DFT results

Crystal & Case & Method & Result \\
\hline
aqueous [Ge(C2H2O3)(OH)2(H2O)] & trigonal bipyramidal, singlet, ligand bound by 1 alcohol O and 1 carboxyl O; ligand, in any protonation state: glycolate & B3LYP-D4/C-PCM with no outer waters & bond length from Ge to the ligand's alcohol O 1.801 Å; bond distance between the germanium centre and the carboxyl O donor atom 1.904 Å; Ge–OOH distance 1.778 Å; r(Ge–O_water) 2.094 Å \\
Ge(C6H4O7)(OH)2(H2O)²⁻ (aq) & octahedral, singlet, ligand bound by 1 alcohol O and 2 carboxyl O; ligand, in any protonation state: citrate & B3LYP-D4/C-PCM with no outer waters & bond length from Ge to the ligand's alcohol O 1.842 Å; bond distance between the germanium centre and the carboxyl O donor atom 1.968 Å; shortest Ge–OH bond length 1.819 Å; Ge–OH bond length (max) 1.829 Å; r(Ge–O_water) 2.143 Å \\